{"compound": "InP (F-43m) with Si on 1.56% of the P sites (3.1×10²⁰ cm⁻³)", "system": "periodic array of neutral dopants, at the undoped r2SCAN+rVV10 lattice, no spin-orbit coupling", "method": "LAK on r2SCAN geometries", "remark": "the same calculation in HSE06 missed its lab check", "calculated change in Eg on adding as many holes to the undoped host in jellium [eV]": 0.005, "optical gap widening in a charged cell of the undoped host with as many holes and a uniform negative background [eV]": 0.213, "optical effective mass of the undoped host with the same number of holes in a jellium background [m0]": 0.539, "unscreened Drude plasma frequency of the pure host with equivalent jellium-compensated hole doping [eV]": 0.886}
{"compound": "Mg-substituted GaN (P63mc, Ga-site dopant fraction 2.08%, dopant density 9.2×10²⁰ cm⁻³)", "system": "periodic array of neutral dopants, at the undoped r2SCAN lattice, no spin-orbit coupling", "method": "LAK on r2SCAN geometries", "remark": "the same calculation in HSE06 missed its lab check", "calculated change in Eg on adding as many holes to the undoped host in jellium [eV]": 0.020, "optical gap widening in a charged cell of the undoped host with as many holes and a uniform negative background [eV]": 0.247, "optical effective mass of the undoped host with the same number of holes in a jellium background [m0]": 1.47, "unscreened Drude plasma frequency of the pure host with equivalent jellium-compensated hole doping [eV]": 0.925}
{"compound": "2H-WSe2 (P63/mmc) substitutionally doped with arsenic to 5.0×10²⁰ cm⁻³ (1.56% of the selenium sites)", "system": "bulk layered crystal, periodic array of neutral dopants, at the undoped r2SCAN+rVV10 lattice, no spin-orbit coupling", "method": "TASK on r2SCAN+rVV10 geometries", "remark": "the same calculation in HSE06 missed its lab check", "calculated change in Eg on adding as many holes to the undoped host in jellium [eV]": 0.003}
{"compound": "β-Ga2O3 (C2/m) with Cl on 1.11% of the O sites (6.3×10²⁰ cm⁻³)", "system": "periodic array of neutral dopants, site beside 3 Ga (1 of them tetrahedral), at the undoped r2SCAN lattice, no spin-orbit coupling", "method": "r²SCAN", "remark": "the same calculation in HSE06 missed its lab check", "calculated Δ(EC − EV) of the pristine host with the same density n of jellium-compensated electrons [eV]": -0.008, "optical bandgap increase of the undoped host with as many excess electrons in a homogeneous neutralizing background [eV]": 0.840, "electron optical effective mass (undoped host, same electron concentration, jellium background) [m0]": 0.389, "bare plasma energy of the jellium-doped host at the same electron density [eV]": 1.50}